First-principles data

Ag2CuAl (Pmm2)
functional: PBEsol
N(E) within ~0.2 eV of EF: 0.309 states/eV per atom

RbLi4La (P6/mmm), uniaxially strained by -2% along [0001]
functional: PBEsol
N(E) within ~0.2 eV of EF: 0.880 states/eV per atom
energy relative to the unstrained structure: 0.734 meV/atom
uniaxial stress (tension positive): -0.246 GPa

PtPdGeSi (P2_1/m), at the lattice parameters of PtNiGeSi
functional: LDA
N(E) within ~0.2 eV of EF: 0.262 states/eV per atom

Ga3Sb2As (P3m1)
functional: PBE
remark: doubtful
N(E) within ~0.2 eV of EF: 0.035 states/eV per atom

TaMoS2Se2 (P3m1)
functional: PBE+D3(BJ)
N(E) within ~0.2 eV of EF: 0.436 states/eV per atom

ZrTaSiN (R3m)
functional: PBE
N(E) within ~0.2 eV of EF: 0.405 states/eV per atom
average electron speed at the Fermi level: 4.246 10⁵ m/s

rock-salt TaC (Fm-3m), at 3 GPa
functional: PW91
N(E) within ~0.2 eV of EF: 0.313 states/eV per atom
average electron speed at the Fermi level: 9.626 10⁵ m/s

corundum V2O3, uniaxially strained by +1.2% along [0001]
functional: PBEsol
remark: doubtful
N(E) within ~0.2 eV of EF: 0.307 states/eV per atom
spin polarisation near the Fermi level: 5.72 %

WReSe2Te2 (P3m1)
functional: r2SCAN+D3(BJ)
N(E) within ~0.2 eV of EF: 0.593 states/eV per atom

NbS2, ultrathin sheet
functional: PBEsol
N(E) within ~0.2 eV of EF: 0.839 states/eV per atom
in-plane ⟨Y2D⟩: 93.74 N/m

NbWMo2 (P2/m), +2% biaxial strain in (001), no Poisson relaxation
functional: revTPSS
N(E) within ~0.2 eV of EF: 0.470 states/eV per atom
average electron speed at the Fermi level: 7.063 10⁵ m/s
energy relative to the unstrained structure: 22.46 meV/atom
average in-plane normal stress (+ tensile, − compressive): 10.98 GPa

Au4GaPb (R3)
functional: PBEsol
N(E) within ~0.2 eV of EF: 0.371 states/eV per atom

MoP (P63/mmc)
functional: PBEsol
N(E) within ~0.2 eV of EF: 0.424 states/eV per atom
average electron speed at the Fermi level: 6.049 10⁵ m/s

Ce3Ga (Pm-3m), at the lattice parameters of Ce3Al
functional: LDA
N(E) within ~0.2 eV of EF: 3.212 states/eV per atom
average electron speed at the Fermi level: 1.396 10⁵ m/s
maximum atom-resolved spin moment: 0.000 Bohr magnetons

Ba2Ti2Se3Te3 (P-6m2)
functional: PBEsol
N(E) within ~0.2 eV of EF: 0.430 states/eV per atom

Co2Pd (Immm)
functional: PBEsol
N(E) within ~0.2 eV of EF: 1.108 states/eV per atom
average electron speed at the Fermi level: 2.883 10⁵ m/s
spin polarisation near the Fermi level: -75.97 %
maximum atom-resolved spin moment: 1.757 Bohr magnetons

Hf2Pd (I4/mmm), on the lattice of Hf2Cu
functional: r2SCAN
N(E) within ~0.2 eV of EF: 0.659 states/eV per atom
average electron speed at the Fermi level: 4.390 10⁵ m/s

ordered Ga0.5Al0.5 (Cmmm)
functional: PBEsol
remark: doubtful: the k-mesh, or the interpolation on it, may be too coarse
N(E) within ~0.2 eV of EF: 0.410 states/eV per atom
average electron speed at the Fermi level: 14.61 10⁵ m/s

NbHfO4 (Cmmm), on the lattice of NbTiO4
functional: LDA
N(E) within ~0.2 eV of EF: 0.392 states/eV per atom

SnWTe4 (P-6m2), +1.5% biaxial strain in the (0001) plane
functional: r2SCAN+rVV10
N(E) within ~0.2 eV of EF: 0.351 states/eV per atom

FeBr2, ultrathin sheet, +2% in-plane biaxial strain
functional: LDA (VWN)
N(E) within ~0.2 eV of EF: 1.054 states/eV per atom
spin polarisation near the Fermi level: -100 %
maximum atom-resolved spin moment: 3.441 Bohr magnetons

hcp Rb (P6_3/mmc)
functional: LDA
N(E) within ~0.2 eV of EF: 0.904 states/eV per atom
average electron speed at the Fermi level: 6.990 10⁵ m/s

TiW2ZrSi4 (Pmm2)
functional: MS2
N(E) within ~0.2 eV of EF: 0.435 states/eV per atom

MnFe2Co (Pmmm), -2.25% axial strain along [100] at fixed cross-section
functional: PBEsol
N(E) within ~0.2 eV of EF: 0.928 states/eV per atom
average electron speed at the Fermi level: 2.595 10⁵ m/s
spin polarisation near the Fermi level: 54.47 %
maximum atom-resolved spin moment: 2.474 Bohr magnetons
energy relative to the unstrained structure: 5.616 meV/atom
uniaxial stress (tension positive): -7.698 GPa